Computed values

cubic FePbGeTaO6 (F-43m, no. 216) | LAK (remark: doubtful: it includes the strain energy of another functional's geometry) | formation energy from the elements -1.94 eV per atom